DFT results

According to r²SCAN, Ni₁₂GeSi₃ [P4/mmm, #123] has a N_3d(EF) of Ni in states/(eV·Ni atom) of 0.66, a N_4s(EF) of Ge in states/(eV·Ge atom) of 0.00, a N_4p(EF) of Ge in states/(eV·Ge atom) of 0.058 and a N_3p(EF) of Si in states/(eV·Si atom) of 0.051. According to r²SCAN, Co₄La₂GeSi₃ [P4mm, #99] has a N_5d(EF) of La in states/(eV·La atom) of 0.73, a N_4f(EF) of La in states/(eV·La atom) of 0.076, a N_3d(EF) of Co in states/(eV·Co atom) of 0.66, a N_4s(EF) of Ge in states/(eV·Ge atom) of 0.027, a N_4p(EF) of Ge in states/(eV·Ge atom) of 0.29 and a N_3p(EF) of Si in states/(eV·Si atom) of 0.28. At the r²SCAN level, GaPt₄La₂Sb₃ [P-4m2, #115] shows a N_5d(EF) of La in states/(eV·La atom) of 0.49, a N_4f(EF) of La in states/(eV·La atom) of 0.11, a N_5d(EF) of Pt in states/(eV·Pt atom) of 0.22, a N_4s(EF) of Ga in states/(eV·Ga atom) of 0.11, a N_4p(EF) of Ga in states/(eV·Ga atom) of 0.29 and a N_5s(EF) of Sb in states/(eV·Sb atom) of 0.042. At the r²SCAN level, MgZrAu4 [Cmmm] shows a N_4d(EF) of Zr in states/(eV·Zr atom) of 0.86 and a N_5d(EF) of Au in states/(eV·Au atom) of 0.049.